HSE06 hybrid DFT run on tetragonal GeSi3 (P-4m2), silver-for-germanium substitution (Ag_Ge), chemically ordered alloy, elemental reservoirs (Δμi = 0 for all species) (remark: not checked against measurements) finished: formation energy with Fermi level in mid gap = 2.95 eV, most stable charge with Fermi level in mid gap = 0.00 e, formation energy with Fermi level at valence band top (charge +1) = 2.68 eV, formation energy with Fermi level at valence band top (charge 0) = 2.95 eV, formation energy with Fermi level at valence band top (charge -1) = 3.51 eV
scalar-relativistic Hartree-Fock run on isolated neutral Cr–Os atom pair, lowest state found, referenced to the free atoms (remark: not checked against measurements; lacks spin-orbit coupling, which matters here) finished: interaction energy (1 Å apart) = 135.7 eV, interaction energy (1.1 Å apart) = 82.81 eV, interaction energy (1.2 Å apart) = 51.10 eV, interaction energy (1.3 Å apart) = 32.10 eV, interaction energy (1.4 Å apart) = 20.63 eV, interaction energy (1.5 Å apart) = 14.02 eV
HSE06 hybrid DFT run on zircon-type hafnium silicate, hydrogen interstitial neighboring a hafnium vacancy (H_i–V_Hf), charge 0, spin 1/2, about C1 symmetry, nucleus: Si with 4 O at 1.60 to 1.70 Å, 1.7 Å from the atom with the most spin (remark: this charge is never the stable one; the isotropic part lacks core polarization) finished: principal ²⁹Si hyperfine value (smallest in size) = 30.5 MHz, principal ²⁹Si hyperfine value (middle in size) = 33.1 MHz, principal ²⁹Si hyperfine value (largest in size) = 34.0 MHz
a collision-limit estimate on ωB97M-V//PBE0-D3(BJ) run on gas-phase reaction InH2Me → InH2 + Me (remark: not checked against measurements) finished: log10 of an upper bound on the high-pressure rate constant in s⁻¹ (200 °C) = -12.7, log10 of an upper bound on the high-pressure rate constant in s⁻¹ (300 °C) = -7.5, log10 of an upper bound on the high-pressure rate constant in s⁻¹ (400 °C) = -3.8
harmonic transition-state theory on rev-vdW-DF2 run on the reaction CHCHCC* → C2H2* + C2* on Mo(110) (remark: this method missed its lab check on barriers) finished: log10 of the forward rate constant in s⁻¹ (200 °C) = 10.3, log10 of the forward rate constant in s⁻¹ (300 °C) = 10.8, log10 of the forward rate constant in s⁻¹ (400 °C) = 11.1, log10 of the backward rate constant in s⁻¹ (300 °C, per site at unit coverages) = 1.0
DD-r²SCAN run on 4H-silicon carbide (P6_3mc), chlorine-for-carbon substitution (Cl_C), C(h) site, total magnetization 0 μ_B (q = +1) and 1 μ_B (q = 0) (remark: the spin is unsure; a lower electronic state was found; such barriers missed their lab check, and real ones can be far lower) finished: Marcus capture barrier (electron capture at charge +1) = 0.01 eV, Marcus capture barrier (hole capture at charge 0) = 1.22 eV
LAK on r²SCAN geometries run on amorphous multicomponent oxide with In, Ga and Zn cations in a mole ratio of 3:1:2, Ga atom (bonded to 5 O at 1.86 to 2.06 Å), melt-quench model no. 3, without defects (remark: such values missed their lab check; a learned potential made the glass) finished: quadrupole coupling C_Q of ⁷¹Ga = -17.6 MHz
HSE06 on r²SCAN geometries run on InGaZnO4 with an amorphous structure, In atom (bonded to 6 O; 3.48 Å from the defect) at an O vacancy (charge 0; the missing O was bonded to 2 Ga and 1 Zn; nearest metals Ga at 1.4 Å, Ga at 1.5 Å, Zn at 2.8 Å, In at 2.9 Å and In at 3.4 Å) (remark: such values missed their lab check, which had only other elements; a learned potential made the glass; includes a lasting rearrangement of the glass) finished: quadrupole coupling C_Q of ¹¹⁵In = -350 MHz
r²SCAN+rVV10 run on Be-doped rock-salt MgO (2 Be replacing Mg in 16 formula units), one quasi-random atomic arrangement, (111) film strained -2% along both in-plane directions, symmetry P1, pseudo-cubic axes a, b, c from shortest to longest (remark: not checked against measurements; includes local shifts around the defects) finished: mean polar displacement of Mg along a = 0.024 Å, mean polar displacement of Mg along b = 0.024 Å, mean polar displacement of Mg along c = 0.008 Å, ionic polarization from formal charges = 17.8 μC/cm²
HSE06-D3(BJ)//r²SCAN+rVV10 with a CCSD(T) cluster correction run on OH-functionalized amorphous SiO2 at 4.1 OH/nm², etch step (*O)3SiF + MeOH(g) → (*O)2SiF(OCH3) + *OH (MeOH breaking the Si-O back bond), at the Si atom initially bonded to one F (1.58 Å) and three O (1.60, 1.61, 1.63 Å), 1.63 Å bond cleaved, 1.45 nm² surface cell (remark: not checked against measurements; one patch of a glass that a learned potential made; one site of one small amorphous model; the reference surface relaxed to a lower form; the surface is metastable, as it has a lower form) finished: adsorption energy before reaction (negative if bound) = -0.61 eV, reaction energy (from the separated reactants to the product) = -1.11 eV
ωB97M(2) with measured sublimation enthalpies and rev-vdW-DF2's formation energy of the solid run on the reaction Co(CO)3(NO)(g) + Si2H6(g) → CoSi2(s) + 3 CO(g) + 3 H2(g) + NO(g) (remark: the same calculation in ωB97M-V missed its lab check) finished: reaction enthalpy at 298 K = 2.30 eV
ωB97X-D3(BJ) run on gaseous ZnH(CF3)⁻, doublet, anion of: hydrido(trifluoromethyl)zinc finished: zero-point energy = 0.456 eV, lowest harmonic wavenumber = 68 cm-1, highest harmonic wavenumber = 1556 cm-1